PBE predicts that In_Cd (site 2 of 3) in MgCd [P3m1] (16.7% In doping, +1.5% biaxial strain in the (0001) plane) has a density of states within about 0.4 eV of the Fermi level of 0.392 states/eV per atom.
PET-OMAD-S+D3(BJ) (machine-learned potential) predicts that a sheet of δ-GaSe [P63mc] (1 layer) has a cleavage energy of 0.5 J/m².